DFT-r2SCAN run on TaIrBe (P-62m) finished: crystallographic density Dx = 16.04 g/cc, ΔE vs. competing phases = -76 meV atom⁻¹, cohesive energy of the solid = 6.98 eV atom⁻¹, Fermi-level density of states = 0.38 per eV per atom
DFT-r2SCAN run on ordered Cs0.5K0.5PbF3 (Fm-3m, cubic) finished: crystallographic density Dx = 5.23 g/cc, ΔE vs. competing phases = 66 meV atom⁻¹, cohesive energy of the solid = 3.89 eV atom⁻¹
r²SCAN+rVV10 run on CsAgHg2I6 (P1, triclinic) finished: crystallographic density Dx = 5.71 g/cc, ΔE vs. competing phases = -2 meV atom⁻¹, cohesive energy of the solid = 2.04 eV atom⁻¹
DFT-PBE run on CaHfTa2N5 (Cmcm), no spin finished: crystallographic density Dx = 9.90 g/cc, cohesive energy of the solid = 6.98 eV atom⁻¹, Fermi-level density of states = 0.14 per eV per atom
DFT-r2SCAN run on YIrPb (P-62m, hexagonal) finished: crystallographic density Dx = 12.30 g/cc, ΔE vs. competing phases = 24 meV atom⁻¹, cohesive energy of the solid = 5.36 eV atom⁻¹, Fermi-level density of states = 0.56 per eV per atom
DFT-r2SCAN run on AcBiPo (I4/mmm, tetragonal) finished: crystallographic density Dx = 9.63 g/cc, ΔE vs. competing phases = -64 meV atom⁻¹, cohesive energy of the solid = 3.91 eV atom⁻¹, Fermi-level density of states = 0.21 per eV per atom
DFT-r2SCAN run on CaZn2N2 (P-3m1) finished: crystallographic density Dx = 5.39 g/cc, ΔE vs. competing phases = -95 meV atom⁻¹, cohesive energy of the solid = 3.47 eV atom⁻¹
DFT-r2SCAN run on LiMn2Ti3O8 (C2/m) finished: crystallographic density Dx = 4.08 g/cc, ΔE vs. competing phases = 131 meV atom⁻¹, cohesive energy of the solid = 5.92 eV atom⁻¹
DFT-PBE run on Ti2Co (I4/mcm, tetragonal) finished: crystallographic density Dx = 5.74 g/cc, ΔE vs. competing phases = 24 meV atom⁻¹, cohesive energy of the solid = 5.46 eV atom⁻¹, Fermi-level density of states = 1.37 per eV per atom
DFT-r2SCAN run on FeIr3 (P63/mmc) finished: crystallographic density Dx = 19.09 g/cc, ΔE vs. competing phases = 40 meV atom⁻¹, cohesive energy of the solid = 6.58 eV atom⁻¹, Fermi-level density of states = 0.78 per eV per atom; vs observed: FeIr3 (chengdeite, Pm-3m): density 19.3 g/cm³ (X-ray density)
DFT-r2SCAN run on Tl3InTe4 (I-42m) finished: crystallographic density Dx = 7.50 g/cc, ΔE vs. competing phases = 7 meV atom⁻¹, cohesive energy of the solid = 2.60 eV atom⁻¹
DFT-r2SCAN run on Gd2Zn6Ge3 (P-62m, hexagonal) finished: crystallographic density Dx = 7.76 g/cc, ΔE vs. competing phases = -14 meV atom⁻¹, cohesive energy of the solid = 3.03 eV atom⁻¹, Fermi-level density of states = 0.14 per eV per atom
DFT-PBE run on BaRhSn (P4/nmm) finished: crystallographic density Dx = 6.73 g/cc, ΔE vs. competing phases = -39 meV atom⁻¹, cohesive energy of the solid = 4.17 eV atom⁻¹, Fermi-level density of states = 1.01 per eV per atom
DFT-r2SCAN run on Hf6CuGa2 (P-62m, hexagonal) finished: crystallographic density Dx = 12.13 g/cc, ΔE vs. competing phases = 34 meV atom⁻¹, cohesive energy of the solid = 5.63 eV atom⁻¹, Fermi-level density of states = 0.71 per eV per atom
DFT-r2SCAN run on Fe3RhO6 (Pna2_1, orthorhombic) finished: crystallographic density Dx = 5.70 g/cc, ΔE vs. competing phases = 24 meV atom⁻¹, cohesive energy of the solid = 5.11 eV atom⁻¹
r²SCAN+U run on Li2Ni3O6 (P-1, triclinic) finished: crystallographic density Dx = 4.74 g/cc, ΔE vs. competing phases = 31 meV atom⁻¹
DFT-r2SCAN run on BaPbCu4O4 (P2/c) finished: crystallographic density Dx = 6.85 g/cc, ΔE vs. competing phases = 35 meV atom⁻¹, cohesive energy of the solid = 4.29 eV atom⁻¹
DFT-PBE run on YCu2 (P6/mmm) finished: crystallographic density Dx = 6.44 g/cc, ΔE vs. competing phases = 8 meV atom⁻¹, cohesive energy of the solid = 4.01 eV atom⁻¹, Fermi-level density of states = 0.55 per eV per atom
DFT-r2SCAN run on Ca3Pt4Ge4 (I-43m, cubic), no spin finished: crystallographic density Dx = 8.60 g/cc, cohesive energy of the solid = 4.88 eV atom⁻¹, Fermi-level density of states = 0.46 per eV per atom
DFT-r2SCAN run on Hf3Cu2P4 (P-3m1, trigonal) finished: crystallographic density Dx = 8.70 g/cc, ΔE vs. competing phases = 36 meV atom⁻¹, cohesive energy of the solid = 5.49 eV atom⁻¹, Fermi-level density of states = 0.23 per eV per atom
DFT-PBE run on KCuO (I4/mmm, tetragonal) finished: crystallographic density Dx = 3.20 g/cc, cohesive energy of the solid = 3.49 eV atom⁻¹; vs observed: KCuO (KAgO type, I-4m2): density 3.32 g/cm³ (X-ray density)
DFT-PBE run on KMoO3 (Pm-3m, cubic) finished: crystallographic density Dx = 4.94 g/cc, ΔE vs. competing phases = 46 meV atom⁻¹, cohesive energy of the solid = 5.34 eV atom⁻¹, Fermi-level density of states = 0.23 per eV per atom
DFT-r2SCAN run on Mg2Zr3 (I4/mmm, tetragonal) finished: crystallographic density Dx = 4.67 g/cc, cohesive energy of the solid = 4.10 eV atom⁻¹, Fermi-level density of states = 0.67 per eV per atom
r²SCAN+rVV10 run on Cs2NaBiI6 (I4/m) finished: crystallographic density Dx = 4.65 g/cc, ΔE vs. competing phases = 17 meV atom⁻¹, cohesive energy of the solid = 2.61 eV atom⁻¹
DFT-r2SCAN run on PtPb2 (I4/mmm, tetragonal) finished: crystallographic density Dx = 13.24 g/cc, cohesive energy of the solid = 3.91 eV atom⁻¹, Fermi-level density of states = 0.57 per eV per atom
DFT-r2SCAN run on OsSbP (P2_1/c, monoclinic) finished: crystallographic density Dx = 10.53 g/cc, ΔE vs. competing phases = 77 meV atom⁻¹, cohesive energy of the solid = 4.94 eV atom⁻¹
DFT-r2SCAN run on γ-MnS (P63mc) finished: crystallographic density Dx = 3.38 g/cc, ΔE vs. competing phases = -96 meV atom⁻¹, cohesive energy of the solid = 4.21 eV atom⁻¹; vs observed: density 3.248 g/cm³ (wurtzite); MnS (Fm-3m): cohesive energy 773.7 kJ/mol (enthalpy of atomisation at 298 K)
r²SCAN+U run on LiVF4 (P21/c) finished: crystallographic density Dx = 3.41 g/cc, ΔE vs. competing phases = -8 meV atom⁻¹
DFT-PBE run on Be2Ge (Fm-3m, cubic) finished: crystallographic density Dx = 3.88 g/cc, cohesive energy of the solid = 3.48 eV atom⁻¹, Fermi-level density of states = 0.11 per eV per atom
DFT-r2SCAN run on lithium hexafluoromanganate(IV) (Im-3, cubic) finished: crystallographic density Dx = 0.91 g/cc, ΔE vs. competing phases = 176 meV atom⁻¹, cohesive energy of the solid = 4.08 eV atom⁻¹
r²SCAN+rVV10 run on Mg3PN (P6_3/mmc, hexagonal) finished: crystallographic density Dx = 2.37 g/cc, cohesive energy of the solid = 3.59 eV atom⁻¹
r²SCAN+rVV10 run on cesium azide (R-3m, rhombohedral) finished: crystallographic density Dx = 2.70 g/cc, ΔE vs. competing phases = 55 meV atom⁻¹, cohesive energy of the solid = 3.99 eV atom⁻¹; vs observed: CsN3 (I4/mcm): density 3.5 g/cm³ (approximate)